Calculations on a self-supporting film (orientation (001), thickness 0.4 nm) of Mo2N (I41/amd, no. 141) (6 atomic layers, 300 K, current along the more conductive in-plane <100> axis) with PBEsol on rescaled r2SCAN geometries (remark: not checked against measurements) yield a ballistic-limit G/W of 5.10 G₀/nm, a conductance per unit cross-section in the ballistic limit of 1.00 ×10¹⁵ S/m², a (G_bal/A)/(G_bal/A)_bulk of 1.05 and an electrical conductivity normalized to the bulk value for the same constant relaxation time of 1.41.